Calculated properties

Task: estimate the r2SCAN result for trigonal LiAcPt2Si2 [P-3m1].
Answer: PDOS(EF) of actinium 6d orbitals per eV per atom of Ac 0.52, PDOS(EF) of actinium 5f orbitals per eV per atom of Ac 0.10, PDOS(EF) of platinum 5d orbitals per eV per atom of Pt 0.24 and PDOS(EF) of silicon 3p orbitals per eV per atom of Si 0.35

Task: estimate the r2SCAN result for Zr8Te2S [C2/m].
Answer: mean atoms-in-molecules (AIM) basin volume for Zr 20.3 Å3, mean atoms-in-molecules (AIM) basin volume for Te 30.1 Å3 and mean atoms-in-molecules (AIM) basin volume for S 22.0 Å3